| formula | space group | case | functional | remark | highest phonon wavenumber at q = 0 (without LO–TO splitting) [1/cm] |
|---|---|---|---|---|---|
| tetragonal Sc₃ZnAl₂ | P4/mmm | -1.5% equibiaxial strain in (110) | HSEsol | without LO-TO splitting | 309 |